First-principles data

DFT (LDA) run on ordered Sn0.5Ge0.5Se0.5Te0.5 in #26 (remark: doubtful) finished: average electron effective mass = 0.17 m_e
DFT-PBEsol run on c-Si, (001) surface plane, 16.3 Å slab, dangling bonds saturated with H finished: computed minimum direct band gap = 0.801 eV [experiment: bulk Si (diamond, Fd-3m): smallest direct gap 3.4 eV (approximate)]